Computed values

- cubic BNbO4 in #216: r²SCAN static k value 5.5
- rhombohedral SrAlInSnO6 in #146, +2% equibiaxial strain in (11-20): GGA-PBEsol static k value 10.3
- MgGa2Se2Te2 in C2, +2% biaxial strain in the (100) plane: GGA-PBEsol static k value 11.0
- tetragonal KHI2 in #140, -1.5% equibiaxial strain in (001): GGA-PBEsol static k value 8.6
- Ba2PI in R-3m: GGA-PBEsol (remark: doubtful) static k value 13.9
- monoclinic FrAgCu2TeSe in #8, periodic 1/1 multilayer: r²SCAN static k value 6.8
- tetragonal Cs2KRbS2 in #115: r²SCAN static k value 6.7
- CaC2-type barium peroxide: r²SCAN static k value 14.0 [experiment: static permittivity = 10.7 (298 K, at 2 MHz)]